low-density amorphous InGaZnO₄ (5.53 g/cm³), Ga atom (bonded to 4 O at 1.81 to 1.86 Å) (the 3rd highest in coupling of 3 such), defect-free, quenched sample 1
functional: HSE06 on r²SCAN geometries
remark: such values missed their lab check; a learned potential made the glass
NQCC C_Q for Ga-71: 10.6 MHz